compound  symmetry  system  functional  remark  surface energy γ [J/m^2]  lab value
Ti$_4$V$_3$Mn$_5$(013) slab  Amm2  -  r²SCAN  -  2.23  -
Ba$_3$FeN$_3$(0001) slab  P6$_3$/m  -  r²SCAN  -  0.55  -
PdSe (palladium(II) selenide)  P4$_2$/m  (121)-oriented surface  r²SCAN  -  0.73  -
Ag$_2$HgSiTe$_4$(103) slab  I$\bar{4}$  -  r2SCAN+rVV10  -  0.42  -
kotulskite (palladium monotelluride)  P6$_3$/mmc  (10$\bar{1}$1)-oriented surface  LDA  -  0.63  -
orthorhombic lanthanum yttrium oxide(001) slab  Pnma  -  r2SCAN+rVV10  -  1.35  -
pyrochlore Lu$_2$Mn$_2$O$_7$(211) slab  -  -  r²SCAN  -  1.98  -
Cu5Sn7  I4mm  (112) surface  r²SCAN  -  0.50  -
Ag$_8$Hg$_3$Sn$_4$WSe$_{16}$(01$\bar{1}$) slab  P1  -  r2SCAN+rVV10  perhaps lowered by a distortion  0.33  -
CoOs$_2$B$_2$(111) slab  P4/mbm  -  r²SCAN  -  2.51  -
Ag16Sn7WTe8S16  Fmm2  (111) surface  r2SCAN+rVV10  may be polar  0.45  -
PbAl2S4  Cccm  (001) surface  r²SCAN  -  0.24  -
Y$_{16}$Zn$_7$PdS$_{32}$(310) slab  P$\bar{4}$3m  -  r²SCAN  -  0.68  -
Hf$_3$ZrO(11$\bar{1}$) slab  Cm  -  r²SCAN  -  2.07  -
PrPt3Cu2  P6/mmm  (30-31) surface  r²SCAN  perhaps lowered by a distortion  1.65  -
EuI$_3$ (europium(III) iodide)  Cmcm  (021)-oriented surface  r2SCAN+rVV10  -  0.19  -
Cu2HgSnTe2Se2  C2  (001) surface  r²SCAN  -  0.34  -
ordered Hf$_{0.5}$Ti$_{0.5}$W$_2$(110) slab  F$\bar{4}$3m  -  r²SCAN  -  3.24  -
K$_3$BrCl$_2$(10$\bar{1}$3) slab  P$\bar{3}$m1  -  r²SCAN  -  0.21  -
Zr3PbC  Pnma  (010) surface  r²SCAN  -  1.48  -
Cu3Au-type ScIr$_3$(111) slab  -  -  r²SCAN  -  2.21  -
Zr3P  P42/n  (100) surface  r²SCAN  -  1.96  -
LuScRh$_2$(331) slab  Fm$\bar{3}$m  -  r²SCAN  -  1.83  -
ordered Hf$_{0.75}$Zr$_{0.25}$O$_2$(101) slab  P$\bar{4}$m2  -  r²SCAN  -  1.09  -
Na$_2$Sn$_2$Se$_3$(11$\bar{1}$) slab  P2$_1$/c  -  r2SCAN+rVV10  perhaps lowered by a distortion  0.41  -
tetragonal calcium titanium oxide(110) slab  -  -  r2SCAN+rVV10  -  1.44  -
β-tin(301) slab  I4$_1$/amd  -  r2SCAN+rVV10  perhaps lowered by a distortion  0.68  Sn (I41/amd): mean surface energy 0.685 J/m² (at the melting point)
cadmium ferrite (CdFe$_2$O$_4$)  -  (311)-oriented surface  r2SCAN+U  may be polar  1.28  -
Sc$_2$RuZn$_3$(11$\bar{2}$0) slab  R$\bar{3}$m  -  r²SCAN  -  1.63  -
Sc$_2$CdGe$_2$(211) slab  P4/mbm  -  r²SCAN  -  1.10  -
Ca$_2$Rh$_3$Ge$_5$(101) slab  Ibam  -  r²SCAN  -  0.97  -
Zr3GeO  Cmcm  (130) surface  r²SCAN  -  1.42  -